DFT results

t-Te, (0001) surface plane, 7.9 Å thick; MACE-MPA-0 (machine-learned potential) (remark: doubtful); specific surface energy: 0.29 J m⁻²
ZrNb2CN2 [#71], (010) surface plane, 6.7 Å thick; r2SCAN meta-GGA; specific surface energy: 1.48 J m⁻²
L12 Ag3Au [Pm-3m], (111) surface, 9.4 Å film; SevenNet-l3i5 (machine-learned potential); specific surface energy: 0.71 J m⁻²
orthorhombic PtSi, (100) surface plane, 5.6 Å thick; PET-MAD-S 1.6 (machine-learned potential); specific surface energy: 1.49 J m⁻²
WTiC2 [#166], (10-10) surface plane, 5.2 Å thick; MACE-MPA-0 (machine-learned potential); specific surface energy: 3.26 J m⁻²
chalcopyrite CuInS2 [#122], (110) surface plane, 5.9 Å thick; r2SCAN meta-GGA (remark: doubtful: it includes the strain energy of another functional's geometry); specific surface energy: 0.51 J m⁻²
ZrGeO4 [#65], (010) surface plane, 6.8 Å thick; SevenNet-0+D3(BJ) (machine-learned potential); specific surface energy: 1.08 J m⁻²
Ta2NbSi6 [#21], (001) surface plane, 13.1 Å thick; RPBE (remark: doubtful: it includes the strain energy of another functional's geometry); specific surface energy: 2.29 J m⁻²